Ca₂Zn₂Si₃ (110) (Cmcm) by DFT (r2SCAN) -> work function 2.5 eV
SnSi3O8 (Immm), (121) surface by DFT (r2SCAN) -> surface energy 1.2 J/m2
GaSiS₃ (P3̄1m), temperature: 300 by HSE06+D3 -> lattice thermal conductivity in its best direction at 300 K by the Boltzmann equation in HSE06 5.17 W/(m K), mean lattice thermal conductivity with one isotope of each element at 300 K by the Boltzmann equation in HSE06 4.31 W/(m K), share of the heat-carrying phonons' scattering that is by four-phonon collisions at 300 K by the Boltzmann equation in HSE06 6.3 %, free path beyond which half of the heat is carried at 300 K by the Boltzmann equation in HSE06 53.3 nm, lattice thermal conductivity along a at 300 K by the Boltzmann equation in HSE06 5.17 W/(m K), lattice thermal conductivity along b at 300 K by the Boltzmann equation in HSE06 5.17 W/(m K)
Sm₃TiSb₅ (P6₃/mcm) by DFT (PBEsol) -> energy of formation -0.9 eV/atom
SrHf₄N₆ (130) (Cmcm) by r2SCAN+rVV10 -> ionization energy 3.6 eV
NaHgIn (112̄2) (P6̄m2) by DFT (r2SCAN) -> work function 3.4 eV
KPd2As2 (I4/mmm) by r2SCAN+rVV10 -> calculated band gap 0.0 eV
MgO (Fm-3m), temperature: 300 by hybrid DFT (HSE06) -> lattice thermal conductivity along c at 300 K by the Boltzmann equation in HSE06 54.22 W/(m K), rise in the lattice thermal conductivity in HSE06 at 300 K with one isotope of each element 12.3 %; vs experiment: thermal conductivity 37.7 W/(m K) (298 K)
Sc2CSb (P63/mmc) by DFT (r2SCAN) -> volume 18 Å³/atom
TbAl₂Si₂ (0001) (P3̄m1) by r2SCAN+rVV10 -> work function 4.2 eV
γ-Li₃PS₄ by r2SCAN+rVV10 -> density 1.93 g/cm³, energy above competing phases -16 meV/atom, cohesive energy 3.67 eV/atom
YMn₄In₄Al₄ (110) (I4/mmm) by DFT (r2SCAN) -> surface energy 1.2 J/m2
Ba₃Cr₂S₆ (R3̄c) by hybrid DFT (HSE06) -> calculated least direct gap 2.18 eV
ZnIn5S8 (F-43m) by DFT (r2SCAN) -> net moment 0.0 μB/atom
Fe13Pt3 (Amm2) by r2SCAN+DMFT at 600 K with a fixed double counting, paramagnetic, with an assumed rate for phonons -> resistivity at 600 K by DMFT 77 μΩ cm, paramagnet's Seebeck coefficient at 600 K by DMFT 1 μV/K
AgMg2AlS4 (I-42m) by r2SCAN+rVV10 -> lattice thermal conductivity along a at 300 K by the Boltzmann equation in r2SCAN 3.79 W/(m K), lattice thermal conductivity along b at 300 K by the Boltzmann equation in r2SCAN 3.79 W/(m K), lattice thermal conductivity along c at 300 K by the Boltzmann equation in r2SCAN 3.77 W/(m K), free path beyond which half of the heat is carried at 300 K by the Boltzmann equation in r2SCAN 41.5 nm, mean lattice thermal conductivity with one isotope of each element at 300 K by the Boltzmann equation in r2SCAN 3.83 W/(m K), share of the heat-carrying phonons' scattering that is by four-phonon collisions at 300 K by the Boltzmann equation in r2SCAN 22.6 %